DFT results

amorphous In-Ga-Zn oxide (In:Ga:Zn = 4:2:3), O atom (bonded to 1 In and 2 Ga; 3.44 Å from the defect) at interstitial H (charge -1; as a hydroxyl; nearest metals Zn at 2.5 Å, In at 2.7 Å, In at 2.7 Å, In at 2.9 Å and Ga at 3.1 Å) by r²SCAN (remark: not checked against measurements; a learned potential made the glass; it may ionize in a larger cell; metals trap two of the electrons, and in HSE06 such forms are almost never as stable as charge +1; without the cell's charged background, about 0.2 eV higher per unit of positive charge; with the core hole its sign may differ) → ΔEB(O 1s, initial state) with respect to the pristine-film O average 0.29 eV, initial-state O 1s core-level shift (CLS) from the same atom's binding energy in the pristine structure -0.12 eV
a free-standing (10-10) film of 6 cation layers cut from wurtzite (P63mc) AlN, 3×2 cell, bare by LDA on r2SCAN+rVV10 geometries (remark: not checked against measurements) → surface formation energy (mean of both faces) 2.46 J m⁻², energy relative to bulk wurtzite (P63mc) 395.1 meV per cation, unsigned vacuum potential jump ΔV_vac between opposite faces 0.00 eV
reaction Mo(N(CH3)2)3(NH2)* → Mo(N(CH3)2)3* + NH2* on Mo/N-terminated β-Mo2N(001) by harmonic transition-state theory on RPBE//rev-vdW-DF2 → log₁₀ of the forward rate constant kf (s⁻¹) at 200 °C 10.7, log₁₀ of the forward rate constant kf (s⁻¹) at 300 °C 11.3, log₁₀ of the forward rate constant kf (s⁻¹) at 400 °C 11.7, log10 kb (s⁻¹ per site, unit coverages) at 300 °C 5.3
dissociative electron capture by gaseous OsOCl₂ to give OsOCl + Cl⁻ by r2SCAN-D4//ωB97X-D3(BJ) (remark: not checked against measurements; includes a large, rough spin-orbit shift) → thermochemical threshold at 0 K 0.26 eV
β-Si3N4(0001) with 6.0 NH2 and 6.0 NH per nm², surface N atom (bonded to 2 H and Si, and to Hf of the adsorbate; donating an H bond to N; 0.1 Å above the adsorbate-free surface's top heavy atom; one of 3 alike) beside the adsorbed product of the step Hf-N-H* + BCl3 → Hf-N-BCl2* + HCl (earlier: HfCl4 binds at N-H and loses Cl as HCl, then NH3 replaces the grafted group's Cl with NH2, releasing HCl (three times)), coverage 0.67 per nm² by HSE06 ΔSCF on r2SCAN+rVV10 geometries (remark: its lab check passed, but had no case like this; the product may have lower forms) → N 1s XPS binding energy referred to the vacuum level of the surface before adsorption and calibrated to a single measured peak 402.26 eV, N 1s binding energy shift relative to the substrate peak 1.82 eV
fully strained In₀.₅Ga₀.₅As epilayer on InP(001), model's 24 In atoms bonded to four As in the In0.5Ga0.5As in a stack by PBEsol on HSE06 geometries (remark: atoms' shifts narrowly missed their lab check; one small model of the interface; the alloy is an ordered stand-in) → site-averaged In 3d XPS binding energy shift from the mean peak position inside the In₀.₅Ga₀.₅As (initial-state approximation) 0.00 eV, minimum initial-state In 3d core-level shift relative to the mean line inside the In₀.₅Ga₀.₅As -0.01 eV, maximum initial-state In 3d binding energy with the mean line inside the In₀.₅Ga₀.₅As taken as zero 0.01 eV
GaN (wurtzite), Be content 8.33% and Ti content 8.33% of cation sites, stress-free, Ga₄₀Be₄Ti₄N₄₈ SQS supercell, one configuration by HSE (remark: not checked against measurements) → a 3.168 Å, lattice constant c 5.124 Å
the gas-phase dissociative electron attachment e⁻ + AlBrI → AlI + Br⁻ by r2SCAN-D4//ωB97X-D3(BJ) (remark: not checked against measurements) → thermochemical threshold at 0 K -0.56 eV
gaseous InMe2(iPr), name: isopropyldimethylindium by ωB97M-V//ωB97X-D3(BJ) → In 5p contribution to the orbital occupied by the extra electron at the optimized anion geometry 56 %, In 5s contribution to the orbital occupied by the extra electron at the optimized anion geometry 17 %, C 2p contribution to the orbital occupied by the extra electron at the optimized anion geometry 10 %, H 1s contribution to the orbital occupied by the extra electron at the optimized anion geometry 6 %, fraction of the excess-electron orbital not spanned by the occupied free-atom shells at the anion equilibrium geometry 7 %, rms radius of the added electron's orbital at the anion equilibrium geometry 2.3 Å
monoclinic Ga₂O₃, C_O, charge +3, spin 1/2, on the O site with 3 Ga at a mean 1.91 Å, about C1 symmetry, nucleus: O with 1 C at 1.40 Å and 2 Ga at 1.95 to 2.04 Å, 1.4 Å from the atom with the most spin by r2SCAN on HSE06 geometries (remark: this charge is never the stable one) → quadrupolar coupling constant χ of oxygen-17 8.16 MHz, net spin within the atom's Voronoi cell 0.092 electrons
near-interface regular oxygen atom, a-SiO₂ on a-InGaZnO₄, model no. 2, 1.2 Å into the amorphous InGaZnO4 from interface 1, total charge +1, reaction: O-H → H on another O, sought towards the channel's middle by r²SCAN (remark: one path at one site in one model; only H's modes are counted, with one too many at the saddle; not checked against measurements) → ZPE correction to the forward barrier (H) -0.108 eV, ΔE_ZPE‡ (forward, D) -0.076 eV, ΔE_ZPE,rev (H) -0.102 eV, ZPVE correction to the reverse reaction barrier with D -0.072 eV, reaction ZPE change, products minus reactants, with ¹H -0.005 eV, zero-point vibrational energy (ZPVE) correction to the energy of reaction, deuterium case -0.004 eV
a-InGaO (In:Ga = 1:1), O atom (bonded to 1 In and 3 Ga; 2.99 Å from the defect) at interstitial H (charge +1; as a hydroxyl; nearest metals Ga at 2.4 Å, In at 2.6 Å, In at 2.6 Å, In at 2.9 Å and In at 3.2 Å) by r²SCAN (remark: not checked against measurements; a learned potential made the glass; without the cell's charged background, about 0.2 eV higher per unit of positive charge; with the core hole its sign may differ) → ΔEB(O 1s, initial state) with respect to the pristine-film O average 0.11 eV, initial-state O 1s core-level shift (CLS) from the same atom's binding energy in the pristine structure 0.37 eV
bare wurtzite ZnO(10-10), ordered monolayer of the thiol C8H18S (R-SH → RS* + H*, R = octyl, H* on a surface anion), 4.47 molecules per nm², 3 per cell by BEEF-vdW on rev-vdW-DF2 geometries (remark: not checked against measurements) → ΔE_rxn per molecule (vs uncoated surface + gas, negative if favourable) -2.05 eV
clean monoclinic ZrO₂(1̄11) surface, surface Zr atom (bonded to 6 O, and to I of the adsorbate; 1.3 Å below the adsorbate-free surface's top heavy atom; one of 3 alike) beside reacted SiH2I2 (split into H2ISi (on O and Zr) and I (on Zr)), coverage = 0.75/nm2 by r2SCAN ΔSCF on r2SCAN+rVV10 geometries (remark: its lab check passed, but had no case like this; its calibration, in a metal, may not carry over; other products may be lower; less sure for a transition metal in a compound) → Zr 3d5/2 XPS binding energy referred to the vacuum level of the surface before adsorption and calibrated to a single measured peak 186.69 eV
low-density amorphous InGaZnO₄ (5.24 g/cm³), Zn atom (bonded to 4 O; 2.44 Å from the defect) at interstitial H (charge -1; as a hydroxyl; nearest metals Zn at 2.4 Å, Ga at 2.6 Å, In at 2.6 Å, In at 2.7 Å and Ga at 2.9 Å) by r²SCAN (remark: such values missed their lab check; a learned potential made the glass; metals trap two of the electrons, and in HSE06 such forms are almost never as stable as charge +1) → ⁶⁷Zn C_Q 12.6 MHz, asymmetry parameter of the nuclear quadrupole interaction 0.81
monoclinic HfO₂ [No. 14], Hᵢ–Hᵢ complex, μ_tot(q = 0) = 0 μB, μ_tot(q = -1) = 1 μB by r²SCAN (remark: one charge is never the lowest (negative U); one charge would lose its carrier to a band; such energies were too low in their lab check) → vertical photoionisation energy for electron release from charge state -1 1.35 eV
Mo(CH₃)Cl₄* → MoCl₄* + CH₃* on Mo(321) by harmonic transition-state theory on optB88-vdW//rev-vdW-DF2 (remark: the same calculation in rev-vdW-DF2 missed its lab check on barriers; only an estimate, as no saddle converged) → log₁₀ of the forward rate constant kf (s⁻¹) at 200 °C 9.4, log₁₀ of the forward rate constant kf (s⁻¹) at 300 °C 10.0, log₁₀ of the forward rate constant kf (s⁻¹) at 400 °C 10.4, log10 kb (s⁻¹ per site, unit coverages) at 300 °C -0.7
Si(100)-(2×1) with one F on each dimer atom and adsorbed H₂S, molecular adsorbate, areal density 0.85 nm⁻² by rev-vdW-DF2//r2SCAN+rVV10 (remark: not checked against measurements) → ΔE_ads (negative means binding) -0.28 eV
a-GaZnO (Ga:Zn = 1:2), O atom (neighbours Ga at 1.86 Å (which has 4 O), Ga at 1.88 Å (4 O), Zn at 2.11 Å (4 O); 2.46 Å from the defect) at interstitial H (charge -1; as H on metal; nearest metals Zn at 1.6 Å, Zn at 1.8 Å, Ga at 2.8 Å, Ga at 2.9 Å and Ga at 3.1 Å) by LAK on r2SCAN geometries (remark: such values missed their lab check; a learned potential made the glass; usually not the lowest form at this charge) → ¹⁷O C_Q 6.05 MHz, asymmetry parameter of the nuclear quadrupole interaction 0.64
nitrogen substituting for oxygen in amorphous indium gallium oxide with In:Ga = 3:1, original O-site coordination: 1 Ga + 3 In at 1.97, 2.12, 2.19 and 2.32 Å, respectively by HSE06 (relaxed in HSE06) (remark: a learned potential made the glass; not checked against measurements, and a related check on crystals missed; one site in one model) → donor ionization energy (+/0) 0.36 eV, transition level ε(0/-) measured down from the CBM 0.32 eV, transition level ε(+/-) measured from the VBM 2.07 eV, transition level ε(+/0) measured from the VBM 2.04 eV, acceptor ionization energy (0/-) 2.09 eV
SrSnO₃ with the perovskite structure, (001)-oriented film under +2% biaxial strain, Pnma phase by r2SCAN+rVV10 (remark: not checked against measurements) → ΔE_strain relative to the unstrained structure 46.0 meV per formula unit, avg. in-plane stress (tensile +, compressive −) 5.7 GPa
amorphous WO3 with 4.1 OH per nm² (a model of tungsten's native oxide), reaction O-H* + HfCp2Cl2 → O-Hf(C5H5)2Cl* + HCl (HfCp2Cl2 = dichlorobis(cyclopentadienyl)hafnium), 1.46 nm² cell, gas at 10 Pa by transition-state theory on optB88-vdW//r2SCAN+rVV10 (remark: not checked against measurements; a structure isn't fully relaxed; one patch of a glass that a learned potential made) → Arrhenius activation energy for desorption of the gaseous product at 250 °C 0.50 eV, base-10 logarithm of the product desorption rate constant in s⁻¹ at 250 °C 10.4
gaseous HfHF3⁻, doublet, anion of: trifluorohydridohafnium by ωB97X-D3(BJ) → largest F–Hf–H bond angle 130 deg
AlP [No. 216], intrinsic stacking fault (ISF) on (111) by r²SCAN → planar fault energy 22.4 mJ/m², unrelaxed fault energy 23.2 mJ/m²